Relaxed structures from a DFT study of V at the coincidence interface of Mo(110) with β-Si3N4(0001)

They can include metastable forms and reference structures, such as a clean host or a free molecule. Learned potentials proposed many of the starting structures, and made any amorphous part.

A periodic cell (Mo89N64Si48V), relaxed in r2SCAN with the first 43 atoms held:
202
Lattice="0 7.7175 0 -13.6428 0 0 -1.589 -1.1952 25.0863" pbc="T T T"
Mo -8.42 0.877 0.298
Mo -11.044 1.123 0.42
Mo -5.679 1.087 0.377
Mo -12.134 3.573 0.398
Mo -6.43 3.648 0.365
Mo -1.152 3.65 0.389
Mo -9.145 3.692 0.401
Mo -12.894 6.326 0.419
Mo -1.97 6.362 0.403
Mo -0.095 1.065 0.539
Mo -3.803 3.901 0.468
Mo -4.747 6.328 0.488
Mo -2.956 1.171 0.599
Mo -10.226 6.048 0.669
Mo -7.429 6.262 0.733
N -11.529 1.501 22.033
N -2.222 1.028 22.066
N -6.637 1.457 22.091
Si -14.833 2.458 22.116
N -9.056 4.964 22.099
N -4.761 5.199 22.065
N -13.46 5.405 22.12
Si -10.848 -0.092 22.189
Si -8.401 1.648 22.213
Si -4.013 3.615 22.18
N -2.261 3.849 22.215
Si -1.586 5.47 22.223
Si -7.99 6.339 22.232
N -9.079 0.025 22.329
N -4.514 -0.034 23.431
Si -12.052 2.371 23.426
N -13.751 2.521 23.428
Si -2.784 0.249 23.51
Si -5.623 1.343 23.496
Si -12.49 5.491 23.542
Si -5.175 6.053 23.508
N -11.491 -0.788 23.635
N -8.998 2.539 23.582
N -4.45 2.666 23.573
N -11.335 4.028 23.596
Si -9.538 4.213 23.588
N -6.906 6.341 23.62
N -2.11 6.243 23.74
Mo -10.156 2.357 2.58
Mo -7.41 2.4 2.604
Mo -0.172 4.975 2.606
Mo -11.985 7.515 2.646
Mo -6.502 -0.107 2.72
Mo -12.905 2.392 2.7
Mo -4.704 2.438 2.676
Mo -1.974 2.444 2.66
Mo -11.082 4.909 2.685
Mo -8.314 4.924 2.747
Mo -5.595 4.966 2.726
Mo -2.884 5.01 2.678
Mo -9.25 7.548 2.685
Mo -1.073 7.537 2.673
Mo -3.81 7.555 2.682
Mo -13.809 1.116 4.894
Mo -11.076 1.101 4.901
Mo -8.357 1.108 4.887
Mo -5.606 1.119 4.894
Mo -2.882 1.117 4.913
Mo -11.995 3.665 4.897
Mo -9.256 3.662 4.892
Mo -6.516 3.674 4.913
Mo -3.78 3.692 4.914
Mo -1.07 3.699 4.911
Mo -10.175 6.249 4.902
Mo -12.895 6.251 4.893
Mo -7.435 6.254 4.921
Mo -4.708 6.253 4.919
Mo -1.975 6.264 4.915
Mo -11.999 -0.175 7.125
Mo -9.253 -0.174 7.116
Mo -6.518 -0.175 7.144
Mo -1.072 -0.168 7.141
Mo -12.905 2.403 7.136
Mo -10.167 2.392 7.109
Mo -7.422 2.405 7.119
Mo -4.692 2.405 7.129
Mo -1.981 2.411 7.146
Mo -11.085 4.961 7.126
Mo -8.354 4.968 7.118
Mo -5.592 4.978 7.146
Mo -3.779 -0.166 7.151
Mo -13.811 4.97 7.156
Mo -2.882 4.988 7.165
Mo -5.625 1.049 9.318
Mo -11.087 1.127 9.325
Mo -8.335 1.12 9.321
Mo -9.253 3.673 9.334
Mo -6.535 3.698 9.299
Mo -12.891 6.26 9.341
Mo -2.899 1.093 9.387
Mo -13.849 1.173 9.38
Mo -11.964 3.667 9.381
Mo -3.781 3.691 9.399
Mo -1.085 3.701 9.418
Mo -10.169 6.229 9.351
Mo -7.43 6.233 9.351
Mo -4.729 6.243 9.433
Mo -2.005 6.272 9.435
Mo -9.194 -0.147 11.402
Mo -4.76 2.409 11.37
Mo -12.026 -0.127 11.476
Mo -7.408 2.415 11.49
Mo -13.596 4.991 11.502
Mo -6.495 -0.096 11.627
Mo -1.06 -0.143 11.567
Mo -10.197 2.344 11.589
Mo -12.894 2.365 11.579
Mo -8.322 4.839 11.552
Mo -10.975 5.042 11.596
Mo -5.663 5.036 11.65
Mo -2.876 5 11.66
Mo -3.803 -0.078 11.764
V -2.179 2.251 11.806
N -2.37 0.711 13.13
N -11.549 1.404 13.346
N -2.336 3.585 13.31
N -6.79 1.326 13.447
Si -4.086 3.492 13.493
N -9.141 4.979 13.517
N -4.638 5.162 13.5
Si -1.349 6.094 13.464
Si -10.896 -0.311 13.575
Si -8.528 1.59 13.578
Si -14.277 3.322 13.556
Si -8.012 6.326 13.57
N -9.167 -0.048 13.659
N -13.67 4.992 13.785
N -4.598 0.004 14.7
Si -2.84 0.259 14.796
Si -5.7 1.391 14.828
Si -12.041 2.216 14.85
N -11.363 3.844 14.839
Si -9.614 4.069 14.899
Si -5.241 6.082 14.852
N -13.779 2.454 14.97
N -8.914 2.472 15.011
N -4.605 2.755 14.971
Si -12.443 5.206 15.008
N -7.002 6.251 14.981
N -2.034 6.442 14.993
N -11.452 6.648 15.025
N -2.326 1.084 16.278
N -11.586 1.394 16.336
N -6.626 1.422 16.34
Si -1.224 2.455 16.32
N -2.273 3.879 16.27
N -4.769 5.272 16.338
Si -10.855 -0.204 16.423
N -9.095 -0.017 16.397
Si -8.383 1.601 16.414
Si -4.04 3.663 16.351
N -9.114 4.894 16.373
N -13.433 5.293 16.443
Si -1.551 5.487 16.372
Si -8.035 6.285 16.404
N -4.565 0.011 17.731
Si -2.807 0.211 17.74
Si -5.613 1.43 17.768
Si -12.112 2.264 17.759
N -13.883 2.406 17.774
N -8.863 2.468 17.846
N -4.549 2.839 17.801
N -11.389 3.875 17.794
Si -9.623 4.061 17.815
Si -5.279 6.115 17.78
N -7.045 6.276 17.84
N -2.048 6.333 17.814
Si -12.434 5.295 17.859
N -11.367 6.701 17.871
N -2.287 1.03 19.199
N -11.604 1.438 19.21
N -6.597 1.461 19.225
Si -1.228 2.444 19.215
Si -4.032 3.669 19.25
N -2.271 3.866 19.235
N -4.793 5.262 19.223
Si -10.841 -0.153 19.292
N -9.081 0.021 19.319
Si -8.361 1.631 19.29
N -9.1 4.906 19.252
N -13.433 5.344 19.285
Si -1.563 5.48 19.274
Si -8.035 6.314 19.292
Si -2.799 0.191 20.646
Si -12.102 2.32 20.623
N -13.868 2.448 20.64
N -11.359 -0.964 20.747
N -4.561 0.002 20.675
Si -5.606 1.427 20.662
N -8.861 2.482 20.727
N -4.521 2.813 20.69
N -11.382 3.931 20.714
Si -9.604 4.087 20.704
Si -12.428 5.351 20.708
Si -5.279 6.104 20.668
N -7.037 6.309 20.73
N -2.074 6.305 20.73

A periodic cell (Mo89N64Si48V, net moment 0.7 μB), relaxed in r2SCAN with the first 43 atoms held:
202
Lattice="0 7.7175 0 -13.6428 0 0 -1.589 -1.1952 25.0863" pbc="T T T"
Mo -8.42 0.877 0.298
Mo -11.044 1.123 0.42
Mo -5.679 1.087 0.377
Mo -12.134 3.573 0.398
Mo -6.43 3.648 0.365
Mo -1.152 3.65 0.389
Mo -9.145 3.692 0.401
Mo -12.894 6.326 0.419
Mo -1.97 6.362 0.403
Mo -0.095 1.065 0.539
Mo -3.803 3.901 0.468
Mo -4.747 6.328 0.488
Mo -2.956 1.171 0.599
Mo -10.226 6.048 0.669
Mo -7.429 6.262 0.733
N -11.529 1.501 22.033
N -2.222 1.028 22.066
N -6.637 1.457 22.091
Si -14.833 2.458 22.116
N -9.056 4.964 22.099
N -4.761 5.199 22.065
N -13.46 5.405 22.12
Si -10.848 -0.092 22.189
Si -8.401 1.648 22.213
Si -4.013 3.615 22.18
N -2.261 3.849 22.215
Si -1.586 5.47 22.223
Si -7.99 6.339 22.232
N -9.079 0.025 22.329
N -4.514 -0.034 23.431
Si -12.052 2.371 23.426
N -13.751 2.521 23.428
Si -2.784 0.249 23.51
Si -5.623 1.343 23.496
Si -12.49 5.491 23.542
Si -5.175 6.053 23.508
N -11.491 -0.788 23.635
N -8.998 2.539 23.582
N -4.45 2.666 23.573
N -11.335 4.028 23.596
Si -9.538 4.213 23.588
N -6.906 6.341 23.62
N -2.11 6.243 23.74
Mo -10.156 2.354 2.579
Mo -7.411 2.399 2.606
Mo -0.171 4.973 2.604
Mo -11.984 7.513 2.646
Mo -6.502 -0.108 2.721
Mo -12.904 2.39 2.7
Mo -4.703 2.437 2.675
Mo -1.974 2.443 2.66
Mo -11.08 4.908 2.687
Mo -8.314 4.923 2.747
Mo -5.596 4.965 2.727
Mo -2.884 5.009 2.679
Mo -9.249 7.546 2.686
Mo -1.072 7.535 2.674
Mo -3.811 7.554 2.683
Mo -13.805 1.113 4.892
Mo -11.071 1.098 4.901
Mo -8.356 1.106 4.891
Mo -5.609 1.118 4.897
Mo -2.882 1.116 4.912
Mo -11.992 3.663 4.895
Mo -9.254 3.661 4.899
Mo -6.515 3.674 4.913
Mo -3.78 3.69 4.913
Mo -1.067 3.697 4.909
Mo -12.89 6.248 4.895
Mo -10.172 6.247 4.905
Mo -7.435 6.253 4.923
Mo -4.708 6.254 4.919
Mo -1.972 6.261 4.912
Mo -11.99 -0.178 7.125
Mo -9.25 -0.177 7.123
Mo -6.519 -0.178 7.146
Mo -3.782 -0.172 7.145
Mo -1.069 -0.17 7.138
Mo -12.894 2.401 7.133
Mo -10.164 2.391 7.113
Mo -7.427 2.397 7.129
Mo -4.695 2.404 7.128
Mo -1.979 2.407 7.14
Mo -11.076 4.963 7.134
Mo -8.35 4.965 7.121
Mo -5.597 4.974 7.148
Mo -13.804 4.967 7.153
Mo -2.88 4.986 7.159
Mo -5.629 1.049 9.32
Mo -11.068 1.115 9.338
Mo -8.339 1.11 9.344
Mo -9.248 3.672 9.337
Mo -6.533 3.695 9.301
Mo -12.881 6.254 9.335
Mo -2.899 1.09 9.37
Mo -13.83 1.164 9.367
Mo -11.953 3.66 9.383
Mo -3.786 3.695 9.391
Mo -1.078 3.702 9.394
Mo -10.155 6.232 9.374
Mo -7.436 6.24 9.366
Mo -4.728 6.241 9.434
Mo -2.001 6.271 9.426
Mo -4.759 2.416 11.372
Mo -1.048 -0.176 11.542
Mo -12.006 -0.134 11.464
V -9.201 -0.127 11.452
Mo -7.403 2.411 11.487
Mo -8.321 4.854 11.546
Mo -13.592 4.973 11.501
Mo -6.516 -0.099 11.621
Mo -10.181 2.32 11.587
Mo -12.892 2.36 11.587
Mo -10.972 5.035 11.594
Mo -5.669 5.035 11.648
Mo -2.079 2.272 11.722
Mo -2.868 5.001 11.663
Mo -3.813 -0.06 11.772
N -2.351 0.674 13.133
N -11.557 1.406 13.336
N -6.797 1.329 13.445
N -2.364 3.643 13.358
Si -4.11 3.514 13.497
N -9.141 4.989 13.511
N -4.66 5.186 13.495
Si -1.349 6.103 13.465
Si -10.892 -0.309 13.562
N -9.167 -0.042 13.618
Si -8.535 1.596 13.571
Si -14.308 3.351 13.589
Si -8.01 6.337 13.56
N -13.667 5.001 13.787
N -4.597 0.016 14.701
Si -2.837 0.255 14.803
Si -5.705 1.399 14.826
Si -12.043 2.22 14.845
N -11.364 3.849 14.833
Si -9.613 4.075 14.893
Si -5.249 6.097 14.854
N -13.784 2.462 14.973
N -8.919 2.475 15.008
N -4.619 2.77 14.972
Si -12.439 5.213 15.008
N -7.008 6.264 14.98
N -2.033 6.438 14.997
N -11.448 6.653 15.017
N -2.327 1.086 16.281
N -11.591 1.397 16.331
N -6.629 1.425 16.34
Si -1.226 2.457 16.328
N -2.275 3.88 16.28
N -4.772 5.281 16.337
Si -10.857 -0.199 16.418
N -9.099 -0.012 16.389
Si -8.386 1.605 16.411
Si -4.045 3.67 16.352
N -9.114 4.897 16.369
N -13.431 5.297 16.443
Si -1.551 5.488 16.376
Si -8.039 6.291 16.401
N -4.567 0.015 17.732
Si -2.809 0.213 17.743
Si -5.616 1.434 17.767
Si -12.112 2.266 17.758
N -13.884 2.408 17.777
N -8.864 2.47 17.844
N -4.552 2.844 17.801
N -11.39 3.877 17.792
Si -9.623 4.063 17.812
Si -5.282 6.119 17.78
N -7.048 6.28 17.838
N -2.049 6.336 17.817
Si -12.433 5.298 17.858
N -11.367 6.705 17.867
N -2.288 1.032 19.201
N -11.604 1.44 19.208
N -6.598 1.463 19.225
Si -1.228 2.446 19.218
Si -4.033 3.672 19.25
N -2.272 3.868 19.237
N -4.795 5.264 19.222
Si -10.841 -0.151 19.29
N -9.082 0.023 19.316
Si -8.362 1.633 19.289
N -9.101 4.908 19.25
N -13.433 5.345 19.285
Si -1.563 5.482 19.276
Si -8.036 6.316 19.291
Si -2.8 0.191 20.647
Si -12.102 2.321 20.623
N -13.867 2.448 20.64
N -11.359 -0.963 20.745
N -4.562 0.003 20.675
Si -5.607 1.428 20.662
N -8.862 2.482 20.727
N -4.522 2.814 20.69
N -11.382 3.932 20.713
Si -9.604 4.088 20.703
Si -12.428 5.352 20.708
Si -5.279 6.105 20.669
N -7.038 6.31 20.729
N -2.074 6.306 20.73

A periodic cell (Mo89N64Si48V), relaxed in r2SCAN with the first 43 atoms held:
202
Lattice="0 7.7175 0 -13.6428 0 0 -1.589 -1.1952 25.0863" pbc="T T T"
Mo -8.42 0.877 0.298
Mo -11.044 1.123 0.42
Mo -5.679 1.087 0.377
Mo -12.134 3.573 0.398
Mo -6.43 3.648 0.365
Mo -1.152 3.65 0.389
Mo -9.145 3.692 0.401
Mo -12.894 6.326 0.419
Mo -1.97 6.362 0.403
Mo -0.095 1.065 0.539
Mo -3.803 3.901 0.468
Mo -4.747 6.328 0.488
Mo -2.956 1.171 0.599
Mo -10.226 6.048 0.669
Mo -7.429 6.262 0.733
N -11.529 1.501 22.033
N -2.222 1.028 22.066
N -6.637 1.457 22.091
Si -14.833 2.458 22.116
N -9.056 4.964 22.099
N -4.761 5.199 22.065
N -13.46 5.405 22.12
Si -10.848 -0.092 22.189
Si -8.401 1.648 22.213
Si -4.013 3.615 22.18
N -2.261 3.849 22.215
Si -1.586 5.47 22.223
Si -7.99 6.339 22.232
N -9.079 0.025 22.329
N -4.514 -0.034 23.431
Si -12.052 2.371 23.426
N -13.751 2.521 23.428
Si -2.784 0.249 23.51
Si -5.623 1.343 23.496
Si -12.49 5.491 23.542
Si -5.175 6.053 23.508
N -11.491 -0.788 23.635
N -8.998 2.539 23.582
N -4.45 2.666 23.573
N -11.335 4.028 23.596
Si -9.538 4.213 23.588
N -6.906 6.341 23.62
N -2.11 6.243 23.74
Mo -10.158 2.356 2.58
Mo -7.412 2.4 2.603
Mo -0.173 4.973 2.605
Mo -11.987 7.515 2.647
Mo -6.504 -0.108 2.721
Mo -12.907 2.391 2.699
Mo -4.706 2.438 2.676
Mo -1.976 2.443 2.66
Mo -11.083 4.91 2.685
Mo -8.317 4.924 2.748
Mo -5.597 4.966 2.726
Mo -2.886 5.01 2.679
Mo -9.251 7.547 2.683
Mo -1.075 7.536 2.672
Mo -3.812 7.554 2.682
Mo -13.811 1.114 4.897
Mo -11.077 1.099 4.898
Mo -8.361 1.107 4.888
Mo -5.611 1.12 4.893
Mo -2.886 1.116 4.911
Mo -11.997 3.663 4.896
Mo -9.258 3.662 4.892
Mo -6.52 3.674 4.913
Mo -3.783 3.691 4.915
Mo -1.072 3.698 4.911
Mo -12.897 6.249 4.894
Mo -10.18 6.248 4.905
Mo -7.439 6.254 4.923
Mo -4.712 6.253 4.92
Mo -1.976 6.261 4.913
Mo -12.003 -0.182 7.13
Mo -9.259 -0.176 7.119
Mo -6.525 -0.175 7.144
Mo -3.786 -0.17 7.146
Mo -1.077 -0.167 7.139
Mo -12.904 2.399 7.129
Mo -10.173 2.388 7.113
Mo -7.429 2.404 7.121
Mo -4.699 2.406 7.128
Mo -1.984 2.413 7.147
Mo -11.086 4.958 7.125
Mo -8.358 4.966 7.12
Mo -5.599 4.977 7.147
Mo -13.813 4.966 7.156
Mo -2.886 4.987 7.16
Mo -11.091 1.126 9.325
Mo -8.341 1.118 9.325
Mo -5.632 1.051 9.32
Mo -9.261 3.672 9.339
Mo -6.542 3.698 9.303
Mo -2.907 1.091 9.37
Mo -13.84 1.163 9.365
Mo -11.98 3.672 9.395
Mo -3.79 3.695 9.398
Mo -1.078 3.703 9.408
Mo -12.896 6.246 9.351
Mo -10.176 6.226 9.35
Mo -7.439 6.233 9.353
Mo -4.737 6.246 9.433
Mo -2 6.262 9.431
Mo -9.204 -0.151 11.409
Mo -4.764 2.418 11.377
Mo -1.049 -0.174 11.535
Mo -12.037 -0.15 11.469
Mo -7.414 2.42 11.489
V -13.573 4.978 11.532
Mo -6.5 -0.09 11.626
Mo -10.208 2.334 11.588
Mo -12.898 2.37 11.579
Mo -8.343 4.841 11.56
Mo -11.035 5.025 11.584
Mo -5.674 5.044 11.648
Mo -2.089 2.273 11.72
Mo -2.865 5.007 11.651
Mo -3.8 -0.072 11.768
N -2.343 0.677 13.132
N -11.553 1.412 13.349
N -2.344 3.658 13.346
N -6.785 1.33 13.447
Si -4.093 3.523 13.494
N -9.106 4.976 13.53
N -4.653 5.189 13.495
Si -1.314 6.111 13.451
Si -10.896 -0.297 13.571
Si -8.524 1.593 13.579
Si -14.288 3.354 13.575
Si -8.001 6.336 13.574
N -9.165 -0.044 13.662
N -13.633 5.002 13.747
N -4.585 0.017 14.706
Si -2.824 0.251 14.798
Si -5.692 1.401 14.828
N -11.351 3.851 14.836
Si -12.035 2.226 14.851
Si -9.601 4.073 14.903
Si -5.239 6.099 14.857
N -13.775 2.473 14.97
N -8.91 2.473 15.014
N -4.605 2.772 14.968
Si -12.431 5.212 14.999
N -6.996 6.27 14.989
N -2.012 6.434 14.983
N -11.445 6.654 15.02
N -2.316 1.082 16.277
N -11.585 1.398 16.334
N -6.62 1.427 16.34
Si -1.219 2.458 16.324
N -2.269 3.88 16.278
N -4.763 5.281 16.339
Si -10.852 -0.199 16.421
N -9.092 -0.012 16.4
Si -8.377 1.604 16.416
Si -4.037 3.671 16.352
N -9.106 4.897 16.377
N -13.425 5.292 16.433
Si -1.543 5.486 16.37
Si -8.031 6.292 16.408
N -4.56 0.016 17.733
Si -2.801 0.212 17.74
Si -5.609 1.434 17.769
Si -12.108 2.266 17.76
N -13.879 2.409 17.775
N -8.859 2.47 17.847
N -4.545 2.843 17.8
N -11.385 3.877 17.793
Si -9.618 4.063 17.817
Si -5.275 6.12 17.782
N -7.041 6.28 17.843
N -2.042 6.335 17.811
Si -12.43 5.296 17.854
N -11.365 6.704 17.867
N -2.283 1.031 19.199
N -11.601 1.439 19.21
N -6.594 1.463 19.225
Si -1.225 2.446 19.216
N -2.269 3.867 19.236
N -4.79 5.264 19.224
Si -10.839 -0.152 19.291
N -9.079 0.022 19.319
Si -8.359 1.632 19.291
Si -4.029 3.672 19.25
N -9.098 4.908 19.253
N -13.43 5.344 19.281
Si -1.56 5.481 19.273
Si -8.033 6.316 19.294
Si -2.797 0.191 20.646
Si -12.101 2.321 20.623
N -13.866 2.449 20.64
N -11.358 -0.964 20.746
N -4.559 0.003 20.675
Si -5.605 1.428 20.663
N -8.86 2.482 20.727
N -4.52 2.814 20.69
N -11.381 3.931 20.713
Si -9.603 4.087 20.704
Si -12.427 5.352 20.707
Si -5.277 6.105 20.669
N -7.036 6.31 20.731
N -2.071 6.305 20.728

A periodic cell (Mo89N64Si48V), relaxed in r2SCAN with the first 43 atoms held:
202
Lattice="0 7.7175 0 -13.6428 0 0 -1.589 -1.1952 25.0863" pbc="T T T"
Mo -8.42 0.877 0.298
Mo -11.044 1.123 0.42
Mo -5.679 1.087 0.377
Mo -12.134 3.573 0.398
Mo -6.43 3.648 0.365
Mo -1.152 3.65 0.389
Mo -9.145 3.692 0.401
Mo -12.894 6.326 0.419
Mo -1.97 6.362 0.403
Mo -0.095 1.065 0.539
Mo -3.803 3.901 0.468
Mo -4.747 6.328 0.488
Mo -2.956 1.171 0.599
Mo -10.226 6.048 0.669
Mo -7.429 6.262 0.733
N -11.529 1.501 22.033
N -2.222 1.028 22.066
N -6.637 1.457 22.091
Si -14.833 2.458 22.116
N -9.056 4.964 22.099
N -4.761 5.199 22.065
N -13.46 5.405 22.12
Si -10.848 -0.092 22.189
Si -8.401 1.648 22.213
Si -4.013 3.615 22.18
N -2.261 3.849 22.215
Si -1.586 5.47 22.223
Si -7.99 6.339 22.232
N -9.079 0.025 22.329
N -4.514 -0.034 23.431
Si -12.052 2.371 23.426
N -13.751 2.521 23.428
Si -2.784 0.249 23.51
Si -5.623 1.343 23.496
Si -12.49 5.491 23.542
Si -5.175 6.053 23.508
N -11.491 -0.788 23.635
N -8.998 2.539 23.582
N -4.45 2.666 23.573
N -11.335 4.028 23.596
Si -9.538 4.213 23.588
N -6.906 6.341 23.62
N -2.11 6.243 23.74
Mo -10.155 2.358 2.58
Mo -7.409 2.402 2.604
Mo -0.17 4.975 2.606
Mo -11.983 7.516 2.646
Mo -6.501 -0.106 2.722
Mo -12.903 2.393 2.699
Mo -4.703 2.44 2.677
Mo -1.972 2.446 2.66
Mo -11.08 4.912 2.686
Mo -8.313 4.926 2.748
Mo -5.594 4.968 2.726
Mo -2.883 5.012 2.679
Mo -9.249 7.549 2.685
Mo -1.071 7.538 2.674
Mo -3.808 7.556 2.683
Mo -13.803 1.118 4.894
Mo -11.071 1.104 4.901
Mo -8.356 1.113 4.891
Mo -5.605 1.124 4.894
Mo -2.879 1.12 4.912
Mo -11.991 3.668 4.901
Mo -9.252 3.666 4.894
Mo -6.514 3.679 4.914
Mo -3.777 3.696 4.914
Mo -1.066 3.702 4.909
Mo -12.89 6.254 4.895
Mo -10.172 6.253 4.904
Mo -7.433 6.259 4.923
Mo -4.705 6.258 4.92
Mo -1.969 6.265 4.915
Mo -11.988 -0.17 7.128
Mo -9.249 -0.168 7.119
Mo -6.517 -0.169 7.146
Mo -3.776 -0.164 7.145
Mo -1.063 -0.16 7.141
Mo -12.896 2.413 7.133
Mo -10.166 2.395 7.119
Mo -7.421 2.411 7.123
Mo -4.689 2.412 7.128
Mo -1.971 2.417 7.144
Mo -11.076 4.966 7.129
Mo -8.352 4.974 7.123
Mo -5.591 4.983 7.146
Mo -13.799 4.98 7.162
Mo -2.874 4.994 7.163
Mo -11.085 1.135 9.34
Mo -8.333 1.13 9.325
Mo -5.622 1.056 9.319
Mo -9.252 3.683 9.344
Mo -6.531 3.704 9.301
Mo -12.869 6.277 9.349
Mo -2.89 1.099 9.369
Mo -13.814 1.162 9.377
Mo -11.955 3.678 9.392
Mo -3.78 3.702 9.392
Mo -1.07 3.713 9.405
Mo -10.17 6.244 9.36
Mo -7.426 6.242 9.353
Mo -4.722 6.25 9.433
Mo -1.991 6.276 9.43
Mo -9.203 -0.141 11.402
Mo -4.754 2.422 11.367
Mo -1.028 -0.165 11.537
V -12.025 -0.09 11.465
Mo -7.402 2.421 11.495
Mo -13.568 5.007 11.519
Mo -6.491 -0.086 11.624
Mo -12.891 2.348 11.588
Mo -10.201 2.334 11.586
Mo -8.323 4.85 11.554
Mo -5.667 5.044 11.647
Mo -10.983 5.091 11.619
Mo -2.073 2.275 11.721
Mo -2.871 5.007 11.665
Mo -3.792 -0.062 11.761
N -2.346 0.672 13.137
N -11.591 1.368 13.307
N -2.367 3.64 13.355
Si -10.912 -0.341 13.536
N -6.801 1.322 13.45
Si -4.113 3.513 13.497
N -9.152 4.98 13.516
N -4.661 5.183 13.497
Si -1.349 6.111 13.465
Si -8.54 1.587 13.577
Si -14.313 3.348 13.59
Si -8.023 6.331 13.571
N -9.184 -0.048 13.655
N -13.673 4.997 13.79
N -4.6 0.013 14.708
Si -2.84 0.253 14.805
Si -5.708 1.395 14.83
Si -12.054 2.198 14.828
N -11.371 3.829 14.825
Si -9.622 4.064 14.896
Si -5.252 6.094 14.855
N -13.791 2.454 14.971
N -8.923 2.468 15.012
N -4.622 2.766 14.972
Si -12.444 5.197 15.009
N -7.012 6.257 14.982
N -2.034 6.438 14.999
N -11.459 6.64 15.009
N -2.331 1.083 16.283
N -11.597 1.385 16.321
N -6.632 1.42 16.343
Si -1.23 2.452 16.328
N -2.278 3.876 16.279
N -4.774 5.277 16.338
Si -10.862 -0.211 16.409
N -9.103 -0.019 16.394
Si -8.39 1.598 16.414
Si -4.048 3.667 16.352
N -9.121 4.89 16.37
N -13.435 5.286 16.444
Si -1.553 5.483 16.377
Si -8.043 6.284 16.404
N -4.569 0.012 17.735
Si -2.811 0.209 17.744
Si -5.618 1.43 17.769
Si -12.114 2.259 17.75
N -13.886 2.403 17.775
N -8.867 2.464 17.846
N -4.554 2.84 17.802
N -11.392 3.87 17.789
Si -9.626 4.057 17.814
Si -5.284 6.115 17.781
N -7.05 6.274 17.838
N -2.05 6.332 17.817
Si -12.436 5.291 17.858
N -11.37 6.698 17.863
N -2.289 1.029 19.201
N -11.606 1.435 19.204
N -6.6 1.46 19.227
Si -1.229 2.442 19.217
Si -4.034 3.669 19.25
N -2.273 3.865 19.236
N -4.795 5.262 19.223
Si -10.843 -0.156 19.286
N -9.083 0.019 19.317
Si -8.364 1.629 19.29
N -9.103 4.904 19.25
N -13.434 5.341 19.285
Si -1.564 5.479 19.276
Si -8.038 6.313 19.292
Si -2.8 0.19 20.648
Si -12.102 2.318 20.62
N -13.868 2.446 20.64
N -11.359 -0.964 20.745
N -4.562 0.002 20.676
Si -5.607 1.427 20.662
N -8.863 2.481 20.727
N -4.522 2.813 20.69
N -11.383 3.93 20.712
Si -9.605 4.086 20.704
Si -12.428 5.351 20.708
Si -5.28 6.103 20.668
N -7.039 6.308 20.729
N -2.074 6.304 20.73
